Computed values

tetragonal AuAg2NTe4 in P-421m, #113 by vdW-DF3-opt1 -> calculated energy gap 0.00 eV